Formula  Space group  Case  Functional  Remark  Result
Bi3AsSe3  P21/m  Cl substituting for Se (site 1 of 3), 1 in 12  HSE  doubtful: the cells may differ in a second way, such as a distortion that only some of them made, so their differences needn't come from the stated change  theoretical maximum bandgap in the neighbourhood of the Fermi energy 0.652 eV; theoretical electronic gap between occupied and empty levels 0.000 eV
monoclinic Ga4AuAgPt2  Pm  -  r2SCAN+SOC  doubtful: it includes the strain energy of another functional's geometry  PtAuGa2–PtAgGa2 mixing energy (Pmc21 endmembers as reference) -3.649 meV/atom
monoclinic AlW5Ta6  C2/m  -  GGA-PBEsol  -  D(E) averaged from about 0.4 eV below to about 0.4 eV above E_F 0.653 states/eV per atom
Pd7Cu4Ga  P-3m1  (10-10) surface, 11.0 Å film  HSE  -  D(E) averaged from about 0.2 eV below to about 0.2 eV above E_F 0.271 states/eV per atom
monoclinic AgSr2Ge2  C2/m  neutral Ag monovacancy, simulation box of 30 atoms  WC  -  D(E) averaged from about 0.4 eV below to about 0.4 eV above E_F 0.439 states/eV per atom
Mg2NiSi  P63/mmc  (10-10) surface, 3.5 Å film  v2-sregTM  -  D(E) averaged from about 0.4 eV below to about 0.4 eV above E_F 0.432 states/eV per atom
perovskite manganese metatitanate  -  (001) facet, 10.2 Å thick layer  GGA-PBEsol  not the ground state  E_vac − E_VBM 4.80 eV
Zr4RhGa  I422  neutral O interstitial, 24-atom cell  r²SCAN  -  D(E) averaged from about 0.4 eV below to about 0.4 eV above E_F 0.951 states/eV per atom
ZrTaC2  P4/nmm  (100) surface, 9.6 Å film  HSE  doubtful  D(E) averaged from about 0.2 eV below to about 0.2 eV above E_F 0.322 states/eV per atom
monoclinic Lu2CCl2  C2/m  -  SevenNet-l3i5+D3(BJ) (machine-learned potential)  -  cell volume per atom 20.3 Å³ per atom
rhombohedral NbZr4CN4  R-3m  -  AM05  -  D(E) averaged from about 0.4 eV below to about 0.4 eV above E_F 0.327 states/eV per atom
monoclinic Ga5In2P3Sb4  Cm  P-site N (next to 4 In), substitution level 1/9  HSE  -  ΔE_sub 1.92 eV
cubic NbSi  P213  -  r²SCAN  -  D(E) averaged from about 0.4 eV below to about 0.4 eV above E_F 0.451 states/eV per atom
tetragonal CrW2NbN2  P4mm  -  OFR2  -  D(E) averaged from about 0.4 eV below to about 0.4 eV above E_F 0.365 states/eV per atom
cubic Al2Y6N  Fm-3m  (111) facet, 21.9 Å thick layer  HSE  doubtful: it includes the strain energy of another functional's geometry  surface energy γ 1.06 J/m2
SrAuBi  F-43m  (110) surface, 12.5 Å film  HSEsol  -  theoretical lowest direct band-gap energy E_dir 0.373 eV